Calculated properties

r2SCAN+SOC run on Mg4CuGa in I422, (100) in-plane biaxial strain of +3% finished: DOS within ~0.2 eV of E_F = 0.328 states/eV per atom, E_strain = 5.547 meV per atom, average of the two in-plane principal stresses (tension taken as positive) = 1.698 GPa
LDA run on PdAuO2 in R-3m, keeping the PdGaO2 lattice finished: DOS within ~0.2 eV of E_F = 0.724 states/eV per atom, avg. Fermi velocity v_F = 3.799 10⁵ m/s
r2SCAN+rVV10 run on LaCuGe3 in I4mm finished: DOS within ~0.2 eV of E_F = 0.322 states/eV per atom
WC run on Ti3Rh in Fm-3m (remark: not the ground state) finished: DOS within ~0.2 eV of E_F = 1.486 states/eV per atom, avg. Fermi velocity v_F = 2.484 10⁵ m/s, spin polarization P close to the Fermi level = -18.92 %, largest atomic spin magnetic moment = 1.120 Bohr magnetons